First-principles data

PBEsol run on K2PbHfSe4 (space group P2/m) (remark: doubtful) finished: mean clamped-ion dielectric constant = 8.219, n_avg (long-wavelength limit, mean over directions) = 2.867
PBEsol run on Li3VTe4 (space group P-43m) (remark: doubtful) finished: mean clamped-ion dielectric constant = 4.821, n_avg (long-wavelength limit, mean over directions) = 2.196
PBEsol run on ordered Mg0.75Hg0.25Se (space group Pmm2) (remark: doubtful) finished: mean clamped-ion dielectric constant = 6.025, n_avg (long-wavelength limit, mean over directions) = 2.454
r2SCAN run on Mn4Si7 (space group P-4c2), uniaxially strained by -0.8% along [001] (remark: doubtful) finished: mean clamped-ion dielectric constant = 24.81, n_avg (long-wavelength limit, mean over directions) = 4.981